Simulation summary

Al3GaSb4 in #215 | PET-OMat-S (machine-learned potential) | E_f -0.14 eV atom⁻¹
Li3Ti3Ir3SnSi2 in #44 | r²SCAN | E_f -0.85 eV atom⁻¹
Zr4CO in P2/m | GGA-PBEsol | E_f -1.26 eV atom⁻¹
PtCoSi in #216 | SCAN | E_f -0.65 eV atom⁻¹
Cu2HgSnSe2Te2 in #42 | HSE | E_f -0.32 eV atom⁻¹
Mg2HgSSe2 in #156 | r2SCAN+SOC | E_f -1.10 eV atom⁻¹
Hf2TiTe3H6 in Cm | PET-OMAD-S (machine-learned potential) | E_f -0.54 eV atom⁻¹
TiV2C2 in Immm | HSE | E_f -0.81 eV atom⁻¹
MgLaNS in #160 | GGA-PBEsol | E_f -1.45 eV atom⁻¹
RhCu2Al in #216 | HSE | E_f -0.48 eV atom⁻¹
Ta3NbHf2C6 in #156 | GGA-PBEsol | E_f -0.81 eV atom⁻¹
Ca4AgAu3P4 in #44 | GGA-PBEsol | E_f -0.89 eV atom⁻¹
InGa3As4 in #25 | WC (remark: doubtful: it includes the strain energy of another functional's geometry) | E_f -0.27 eV atom⁻¹
Ba9TeSe2 in C2/m | HSE | E_f -1.00 eV atom⁻¹
Ti4CuAg in #123 | MACE-MPA-0 (machine-learned potential) | E_f -0.09 eV atom⁻¹
SrPdIn in #187 | SevenNet-l3i5 (machine-learned potential) (remark: doubtful: it relaxed to a cell whose proportions differ from the given one's by over 8%) | E_f -0.60 eV atom⁻¹
TiPdPtIn in F-43m | PET-OMat-S (machine-learned potential) | E_f -0.65 eV atom⁻¹
Ti4Pt4Sn3Si in #25 | GGA-PBEsol | E_f -0.88 eV atom⁻¹
HfCu4Al3 in #123 | MS-B86bl | E_f -0.28 eV atom⁻¹
Y6Pd2LiZn3 in #107 | BLYP (remark: doubtful: it includes the strain energy of another functional's geometry) | E_f -0.53 eV atom⁻¹
BiTe2 in #12 | HSE | E_f -0.16 eV atom⁻¹
Mg4SiGeO8 in #216 | MACE-MPA-0 (machine-learned potential) | E_f -2.69 eV atom⁻¹
Ba2SeH2 in #164 | r2SCAN+D4 | E_f -1.32 eV atom⁻¹
Al2SnSe in #122 | LDA (remark: doubtful: it includes the strain energy of another functional's geometry) | E_f -0.23 eV atom⁻¹